Simulation summary

1. adsorbate-free Mo (110) facet, C atom (bonded to 3 H and Si; one of 3 alike) of intact adsorbed SiMe3(NMe2), surface coverage 0.89 nm⁻²: r2SCAN ΔSCF on r2SCAN+rVV10 geometries (remark: its lab check passed, but had no case like this; at best metastable, as a reacted form is lower) binding energy Eb of the carbon 1s level with respect to the Fermi energy after calibration to one experimental line 284.42 eV
2. bare CoSi2(111), ending in a Si-Co-Si trilayer, C atom (bonded to 2 F and C, and to Si of the surface; one of 2 alike) of intact adsorbed hexafluorobutadiene, coverage 0.91 per nm²: r2SCAN ΔSCF on r2SCAN+rVV10 geometries (remark: its lab check passed, but had no case like this; at best metastable, as a reacted form is lower) binding energy Eb of the carbon 1s level with respect to the Fermi energy after calibration to one experimental line 287.99 eV
3. hydroxylated m-ZrO2(-111) slab with 4.5 bridge-bonded OH per nm² of surface, C atom (bonded to H, N and C; one of 2 alike) of intact adsorbed pyridine, surface coverage 0.75 nm⁻²: r2SCAN ΔSCF on r2SCAN+rVV10 geometries (remark: its lab check passed, but had no case like this) C 1s core-level binding energy (CLBE, from the surface's pre-adsorption vacuum level, aligned to one measured peak) 290.72 eV
4. OH-terminated α-quartz SiO2(0001) with 9.7 OH nm⁻² as geminal silanols, C atom (in C3H10N, which has no bond to the surface; bonded to 3 H and C) of reacted HNEtMe (turned into C3H10N (with H from the slab, with no bond to the surface)), surface coverage 0.70 nm⁻²: HSE06 ΔSCF on r2SCAN+rVV10 geometries (remark: its lab check passed, but had no case like this; other products may be lower) C 1s core-level binding energy (CLBE, from the surface's pre-adsorption vacuum level, aligned to one measured peak) 291.13 eV
5. bare RuAl(110), C atom (in C4H11NSi; bonded to 2 H, N and C; one of 2 alike) of reacted SiH3(NEt2) (split into C4H11NSi (on Al and Ru) and 2 × H (on Ru)), coverage 1.00 per nm²: RPBE ΔSCF on r2SCAN+rVV10 geometries (remark: its lab check passed, but had no case like this; other products may be lower) binding energy Eb of the carbon 1s level with respect to the Fermi energy after calibration to one experimental line 285.37 eV
6. bare Si(100) p(2×2) surface with tilted dimers, C atom (bonded to 3 H and N; one of 2 alike) of intact adsorbed SiMe3(NMe2), surface coverage 0.85 nm⁻²: HSE06 ΔSCF on r2SCAN+rVV10 geometries (remark: its lab check passed, but had no case like this) C 1s core-level binding energy (CLBE, from the surface's pre-adsorption vacuum level, aligned to one measured peak) 291.13 eV
7. bare Co(0001), C atom (in C10H9Ru; bonded to 2 C and Ru, and to 3 Co of the surface) of reacted RuCp2 (split into C10H9Ru (on Co) and H (on Co)), coverage 1.19 per nm²: PBEsol ΔSCF on r2SCAN+rVV10 geometries (remark: its lab check passed, but had no case like this; other products may be lower) binding energy Eb of the carbon 1s level with respect to the Fermi energy after calibration to one experimental line 284.48 eV
8. bare NiSi(010), in the setting Pnma, whose b is the shortest axis, C atom (bonded to H, 2 C and Ni; one of 8 alike) of intact adsorbed NiCp2, coverage 0.89 per nm²: RPBE ΔSCF on r2SCAN+rVV10 geometries (remark: its lab check passed, but had no case like this; the thin slab distorts; the surface is metastable, as it has a lower form; partly dissociated, with a bond stretched by over 18%; the hole is probably overscreened in this small cell; a charge-transfer final state, so the main line may lie higher) binding energy Eb of the carbon 1s level with respect to the Fermi energy after calibration to one experimental line 284.65 eV
9. bare Rh(111), C atom (in CH3; bonded to 3 H, and to 3 Rh of the surface; one of 2 alike) of reacted InMe3 (split into CH3In (on Rh) and 2 × CH3 (on Rh)), coverage 1.01 per nm²: PBEsol ΔSCF on r2SCAN+rVV10 geometries (remark: its lab check passed, but had no case like this; other products may be lower) binding energy Eb of the carbon 1s level with respect to the Fermi energy after calibration to one experimental line 284.22 eV
10. adsorbate-free Ir (111) facet, C atom (in C6H14NSi; bonded to H, N and 2 C; one of 2 alike) of reacted SiH3(NiPr2) (split into C6H14NSi (on Ir) and 3 × H (on Ir)), surface coverage 0.98 nm⁻²: r2SCAN ΔSCF on r2SCAN+rVV10 geometries (remark: its lab check passed, but had no case like this; other products may be lower; the hole is probably overscreened in this small cell; a charge-transfer final state, so the main line may lie higher) binding energy Eb of the carbon 1s level with respect to the Fermi energy after calibration to one experimental line 285.84 eV
11. adsorbate-free Ru (0001) facet, C atom (in C5H16NSi2; bonded to 3 H and Si; one of 5 alike) of reacted SiMe3(NHSiMe3) (split into C5H16NSi2 (on Ru) and CH3 (on Ru)), surface coverage 0.99 nm⁻²: RPBE ΔSCF on r2SCAN+rVV10 geometries (remark: its lab check passed, but had no case like this; other products may be lower) binding energy Eb of the carbon 1s level with respect to the Fermi energy after calibration to one experimental line 284.00 eV
12. gaseous diethyl ether (Et2O), C atom (bonded to 3 H and C; one of 2 alike), free gas-phase molecule: HSE06 ΔSCF on r2SCAN+rVV10 geometries C 1s core ionization energy (vacuum-level reference, calibrated using one measured peak) 290.63 eV, C 1s CLS relative to C coordinated to 4 H in an isolated CH4 molecule -0.21 eV
13. bare a-InGaZnO4, C atom (bonded to 3 H and N; one of 6 alike) of intact adsorbed HfCp(NMe2)3, surface coverage 0.86 nm⁻²: PBEsol ΔSCF on r2SCAN+rVV10 geometries (remark: its lab check passed, but had no case like this; one small patch, and a learned potential made the glass) C 1s core-level binding energy (CLBE, from the surface's pre-adsorption vacuum level, aligned to one measured peak) 290.92 eV
14. (0001)-oriented α-Al2O3 with its surface hydroxylated to 15.3 bridging OH per nm², C atom (in C7H9Ru; bonded to 3 C and Ru) of the adsorbed product of the step O-H* + Ru(EtCp)2 → O-Ru(EtCp)* + EtCpH, surface coverage 0.73 nm⁻²: PBEsol ΔSCF on r2SCAN+rVV10 geometries (remark: its lab check passed, but had no case like this; the product may have lower forms) C 1s core-level binding energy (CLBE, from the surface's pre-adsorption vacuum level, aligned to one measured peak) 288.93 eV
15. pristine C54 TiSi2(001), C atom (bonded to H, 2 C and Co, and to Ti of the surface; C-C 1.45 Å, C-Co 2.00 Å, C-surface Ti 2.45 Å) of intact adsorbed CoCp2, surface coverage 0.64 nm⁻²: RPBE ΔSCF on r2SCAN+rVV10 geometries (remark: its lab check passed, but had no case like this; the thin slab distorts; the surface is metastable, as it has a lower form; partly dissociated, with a bond stretched by over 18%) binding energy Eb of the carbon 1s level with respect to the Fermi energy after calibration to one experimental line 284.29 eV
16. hydroxyl-covered monoclinic HfO2(-111) with OH densities of 2.3 nm⁻² (terminal) and 2.3 nm⁻² (bridging), C atom (bonded to 3 H and C) of intact adsorbed acetic acid, surface coverage 0.76 nm⁻²: r2SCAN ΔSCF on r2SCAN+rVV10 geometries (remark: its lab check passed, but had no case like this; at best metastable, as a reacted form is lower) C 1s core-level binding energy (CLBE, from the surface's pre-adsorption vacuum level, aligned to one measured peak) 290.78 eV
17. adsorbate-free Cu (111) facet, C atom (in C4H13AlN; bonded to 2 H, N and C) of reacted AlH3(NEtMe2) (split into C4H13AlN (on Cu) and H (on Cu)), surface coverage 1.14 nm⁻²: RPBE ΔSCF on r2SCAN+rVV10 geometries (remark: its lab check passed, but had no case like this; other products may be lower; the hole is probably overscreened in this small cell) binding energy Eb of the carbon 1s level with respect to the Fermi energy after calibration to one experimental line 286.39 eV
18. clean TiN(100), C atom (bonded to 3 H and N; one of 6 alike) of intact adsorbed ZrCp(NMe2)3, surface coverage 0.86 nm⁻²: RPBE ΔSCF on r2SCAN+rVV10 geometries (remark: its lab check passed, but had no case like this) binding energy Eb of the carbon 1s level with respect to the Fermi energy after calibration to one experimental line 286.19 eV
19. uncovered, distorted (100) face of TaN in its cubic phase, C atom (bonded to 3 H and N; one of 2 alike) of intact adsorbed SiMe3(NMe2), surface coverage 0.65 nm⁻²: r2SCAN ΔSCF on r2SCAN+rVV10 geometries (remark: its lab check passed, but had no case like this; the thin slab distorts; the surface is metastable, as it has a lower form; the slab is probably too thin, so it may be 0.4 eV off; at best metastable, as a reacted form is lower; the hole is probably overscreened in this small cell) binding energy Eb of the carbon 1s level with respect to the Fermi energy after calibration to one experimental line 287.00 eV
20. amorphous Si3N4 with NH2 and NH surface densities of 4.3 and 4.3 nm⁻², respectively, C atom (in C9H10O2Ru; bonded to 2 H, C and Ru) of reacted RuCpEt(CO)2 (inserted into a surface Si-N bond), surface coverage 0.86 nm⁻²: HSE06 ΔSCF on r2SCAN+rVV10 geometries (remark: its lab check passed, but had no case like this; one small patch, and a learned potential made the glass; the surface is metastable, as it has a lower form; other products may be lower) C 1s core-level binding energy (CLBE, from the surface's pre-adsorption vacuum level, aligned to one measured peak) 287.33 eV
21. gaseous 1-methoxy-2-methyl-2-propanol (Hmmp), C atom (bonded to 3 H and C; one of 2 alike), free gas-phase molecule: HSE06 ΔSCF on r2SCAN+rVV10 geometries C 1s core ionization energy (vacuum-level reference, calibrated using one measured peak) 290.32 eV, C 1s CLS relative to C coordinated to 4 H in an isolated CH4 molecule -0.52 eV
22. gaseous bis(1-dimethylamino-2-methyl-2-propoxo)germanium (Ge(dmamp)2), C atom (bonded to 3 H and N; the higher in binding energy of 2 such; one of 2 alike), isolated molecule: HSE06 ΔSCF on r2SCAN+rVV10 geometries C 1s core ionization energy (vacuum-level reference, calibrated using one measured peak) 291.15 eV, C 1s CLS relative to C coordinated to 4 H in an isolated CH4 molecule 0.31 eV